Crystal; Case; Functional; Remark; Hydrogen-to-deuterium isotope effect on the backward reaction rate at 125 °C; Hydrogen-to-deuterium isotope effect on the backward reaction rate at 400 °C
threefold-coordinated Si atom (two Si neighbors, one O neighbor, one dangling bond) near the substrate interface in Si(001)/SiO2/HfO2 model 2; 0.5 Å into the Si from interface 1, the upper (001) face of Si against SiO2, total charge -1, reaction: Si-H + H in a bond of the channel → bare Si + H2; r²SCAN + harmonic transition-state theory; "one path at one site in one model; the bonds that change differ from those named; an end point may not be fully relaxed; the products have a lower arrangement; only H's modes are counted; no tunnelling; the same calculation in HSE06 missed its lab check"; 3.2; 2.5
an O vacancy near the interface of Al2O3 on Si(001); 0.5 Å into the amorphous Al2O3 from interface 2, the lower (001) face of Si against Al2O3, total charge +1, reaction: H in the O vacancy → the vacancy + H on a nearby anion; r²SCAN + harmonic transition-state theory; "one path at one site in one model; the products have a lower arrangement; only H's modes are counted; no tunnelling; not checked against measurements"; 4.4; 2.5